At the r2SCAN meta-GGA level, LaYNiPt [No. 38] shows an orbital-resolved DOS at E_F for La 5d (eV⁻¹ per La atom) of 0.84, an orbital-resolved DOS at E_F for La 4f (eV⁻¹ per La atom) of 0.095, an orbital-resolved DOS at E_F for Y 4d (eV⁻¹ per Y atom) of 0.84, an orbital-resolved DOS at E_F for Ni 3d (eV⁻¹ per Ni atom) of 0.29 and an orbital-resolved DOS at E_F for Pt 5d (eV⁻¹ per Pt atom) of 0.13.
At the r2SCAN meta-GGA level, LiPdCd [No. 156] shows an orbital-resolved DOS at E_F for Pd 4d (eV⁻¹ per Pd atom) of 0.13 and an orbital-resolved DOS at E_F for Cd 4d (eV⁻¹ per Cd atom) of 0.006.
At the r2SCAN meta-GGA level, Ca2N2Br [No. 15] shows an orbital-resolved DOS at E_F for Ca 3d (eV⁻¹ per Ca atom) of 0.16, an orbital-resolved DOS at E_F for N 2p (eV⁻¹ per N atom) of 0.47 and an orbital-resolved DOS at E_F for Br 4p (eV⁻¹ per Br atom) of 0.014.
According to r2SCAN meta-GGA, Ti12NbSn3 [No. 47] has an orbital-resolved DOS at E_F for Ti 3d (eV⁻¹ per Ti atom) of 1.07, an orbital-resolved DOS at E_F for Nb 4d (eV⁻¹ per Nb atom) of 0.61, an orbital-resolved DOS at E_F for Sn 5s (eV⁻¹ per Sn atom) of 0.015 and an orbital-resolved DOS at E_F for Sn 5p (eV⁻¹ per Sn atom) of 0.17.